DFT results

| Formula | Case | Method | Remark | Reactive chemisorption energy, gas-phase reference (negative = exothermic) [eV] |
|---|---|---|---|---|
| MoO2Cl2 on OH/H-terminated Si(100)-(2×1), one of each per dimer, with the OH groups all on one side of the dimer row | coverage 0.85 per nm², reacted: 1 of its O on 1 Si, its Mo on 1 Si, inserted into a surface bond, and in the surface 1 Si-Si bond opened | RPBE-D3//r²SCAN+rVV10 | not checked against measurements; other products may be lower | -1.08 |